Simulation summary

r2SCAN+rVV10 run on KAc2Pd2Pt intermetallic in No. 63 finished: ΔHf = -0.69 eV per atom
DFT (r2SCAN) run on lanthanum copper beryllium arsenide LaCuBeAs2 in No. 156 finished: ΔHf = -0.78 eV per atom
DFT (r2SCAN) run on SnTe3O8 in No. 206 finished: ΔHf = -1.28 eV per atom [measured: formation enthalpy = -1613.7 kJ/mol (cubic, 296 K, Knudsen effusion mass spectrometry)]
DFT (r2SCAN) run on RhCu6Au in Cmmm finished: ΔHf = 0.00 eV per atom
DFT (r2SCAN) run on LaNi2Ga3 intermetallic in No. 191 finished: ΔHf = -0.57 eV per atom
r2SCAN+rVV10 run on Au2InGa2Sn intermetallic in No. 160 finished: ΔHf = -0.16 eV per atom
DFT (r2SCAN) run on La3Mg3Ni2Au intermetallic in No. 174 finished: ΔHf = -0.38 eV per atom
DFT (r2SCAN) run on TiSnO3 in R-3c finished: ΔHf = -2.36 eV per atom
DFT (r2SCAN) run on Mg2Hf3 intermetallic in No. 164 finished: ΔHf = 0.06 eV per atom
r2SCAN+rVV10 run on TiNF in No. 129 finished: ΔHf = -2.54 eV per atom
DFT (r2SCAN) run on Y2O2Se in No. 164 finished: ΔHf = -3.42 eV per atom
DFT (r2SCAN) run on lithium calcium oxide Li2CaO2 in No. 164 finished: ΔHf = -2.46 eV per atom
DFT (r2SCAN) run on Pt3B12S8 in No. 166 finished: ΔHf = -0.32 eV per atom
r2SCAN+rVV10 run on La3C2N2 in No. 12 finished: ΔHf = -1.01 eV per atom
DFT (r2SCAN) run on holmium nickel carbide Ho3Ni3C2 in No. 44 finished: ΔHf = -0.39 eV per atom
DFT (PBEsol) run on Ce4H(NH2)3N4 in Cm finished: ΔHf = -0.88 eV per atom
DFT (r2SCAN) run on lanthanum platinum indium germanide LaPtInGe in No. 71 finished: ΔHf = -0.90 eV per atom
DFT (PBE) run on PdCu4 in P42/m finished: ΔHf = -0.07 eV per atom
r2SCAN+rVV10 run on double perovskite Ba2CdTeO6 finished: ΔHf = -2.25 eV per atom
DFT (r2SCAN) run on Ni2ZnGe in P21 finished: ΔHf = -0.24 eV per atom
DFT (PBE) run on cesium copper selenide Cs3Cu4Se4 in No. 10 finished: ΔHf = -0.62 eV per atom
vdW-DF-cx run on thallium platinum selenide Tl2PtSe4 in No. 87 finished: ΔHf = -0.19 eV per atom
DFT (r2SCAN) run on TlHCO2 in No. 52 finished: ΔHf = -0.94 eV per atom
r2SCAN+rVV10 run on ZrSeS in No. 10 finished: ΔHf = -1.61 eV per atom
DFT (r2SCAN) run on lithium aluminum germanide LiAlGe in No. 129 finished: ΔHf = -0.27 eV per atom
DFT (r2SCAN) run on rubidium cadmium oxide Rb4CdO3 in No. 161 finished: ΔHf = -1.13 eV per atom
DFT (PBE) run on Ta2RuPtSn2 intermetallic in No. 115 finished: ΔHf = -0.37 eV per atom
DFT (PBE) run on ThIr intermetallic in No. 221 finished: ΔHf = -0.70 eV per atom
DFT (r2SCAN) run on potassium lanthanum fluoride KLaF4 in No. 123 finished: ΔHf = -4.02 eV per atom
DFT (r2SCAN) run on strontium molybdenum nitride SrMo2N3 in No. 187 finished: ΔHf = -0.65 eV per atom
DFT (r2SCAN) run on Li2TiTeO6 in No. 163 finished: ΔHf = -2.14 eV per atom
DFT (r2SCAN) run on BaCaSiO4 in No. 62 finished: ΔHf = -3.28 eV per atom